Calculated properties

| compound | symmetry | system | theory | short-wavelength limit of anomalous group-velocity dispersion in a waveguide [nm] |
|---|---|---|---|---|
| LuTaO4 | #13 | - | MPB, on r2SCAN with the gap of HSE06 | 546 |
| CuAlSi2N4 | #7 | - | MPB, on r2SCAN+rVV10 with the gap of HSE06 | 556 |
| BiTaO4 | #15 | - | MPB, on r2SCAN+rVV10 with the gap of HSE06 | 620 |
| orthorhombic GeS | Pnma | - | r2SCAN+D4 with the gap of HSE06 | 974 |
| MgSn(BO3)2 | #148 | - | MPB, on r2SCAN with the gap of HSE06 | 563 |
| Bi2BeB2O7 | P-421m | - | MPB, on r2SCAN+rVV10 with the gap of HSE06 | 609 |
| Li2CaTiO4 | #121 | gap: own | MPB, on r2SCAN | 702 |
| Cd2Al2Te5 | #5 | - | MPB, on r2SCAN+rVV10 with the gap of HSE06 | 820 |
| Hf2SnO6 | Pbcn | gap: HSE06 | MPB, on r2SCAN with the gap of HSE06 | 536 |
| GaAl3O6 | #206 | - | MPB, on r2SCAN with the gap of HSE06 | 524 |
| InSb3S6 | #36 | - | MPB, on r2SCAN with the gap of HSE06 | 807 |
| LiLuTi2O6 | #26 | - | MPB, on r2SCAN with the gap of HSE06 | 612 |
| Al2Si2O7 | C2/m | - | MPB, on r2SCAN with the gap of HSE06 | 537 |
| BiSiBO5 | #144 | - | MPB, on r2SCAN with the gap of HSE06 | 634 |
| LuScAl2O6 | Pmc21 | gap: G0W0 | MPB, on r2SCAN with the gap of G0W0 from r2SCAN | 479 |